Computed values

crystal; symmetry; case; functional; remark; result
RhBe; No. 221; -; GGA-PBEsol; not checked against measurements; product of bulk resistivity and electron mean free path, ρ₀λ, for constant mean free path 5.23 ×10⁻¹⁶ Ω m²
La3Ta2N6; No. 139; relaxed using the r2SCAN functional; r2SCAN with spin–orbit coupling; -; "ρ₀λ product along a (constant mean free path approximation) 26.2 ×10⁻¹⁶ Ω m²; ρλ along the c axis at constant λ 720 ×10⁻¹⁶ Ω m²; constant-mean-free-path ρλ (harmonic mean over the three principal axes) 38.6 ×10⁻¹⁶ Ω m²"
Pd2In3; No. 164; -; RPBE; not checked against measurements; "ρ₀λ product along a (constant mean free path approximation) 13.8 ×10⁻¹⁶ Ω m²; ρλ along the c axis at constant λ 20.2 ×10⁻¹⁶ Ω m²; orientation-averaged ρ₀λ figure of merit in the constant-mean-free-path approximation 15.5 ×10⁻¹⁶ Ω m²"
V2AlC MAX phase; P63/mmc; r2SCAN structure; GGA-PBEsol; -; "ρ₀λ product along a (constant mean free path approximation) 9.16 ×10⁻¹⁶ Ω m²; ρλ along the c axis at constant λ 31.0 ×10⁻¹⁶ Ω m²; constant-mean-free-path ρλ (harmonic mean over the three principal axes) 12.0 ×10⁻¹⁶ Ω m²"